Computed values

SbSeBr in Pnma by r²SCAN+rVV10 => B/G 2.18, longitudinal sound velocity 2.57 km s⁻¹, transverse acoustic velocity 1.37 km s⁻¹, Debye-averaged speed of sound 1.53 km s⁻¹, Debye temperature TD 149 K, glass limit of κ_lat 0.31 W m⁻¹ K⁻¹
C₁₁H₂₁O₂P in P1̄, triclinic by r²SCAN+rVV10 => electron effective mass me* at 3° to [11̄1] 13 m0, electron effective mass me* at 14° to [110] 22 m0, electron effective mass me* at 32° to [101̄] 40 m0
TaRaF₇ in P2₁/m, monoclinic by r²SCAN => me* (DOS) 15 m0, Nc at 300 K 1.4e+21 per cm³, splitting between the lowest and second-lowest conduction bands 0.00 eV, effective mass of a hole (m*h) 11 m0, hole density-of-states effective mass 13 m0, valence-band effective DOS at 300 K 1.2e+21 per cm³
Ni₂CoLa₄ in C2/m, monoclinic by r²SCAN => Co–Ni nearest-neighbor distance 2.48 Å, La–Co nearest-neighbor distance 2.77 Å, La–Ni nearest-neighbor distance 2.78 Å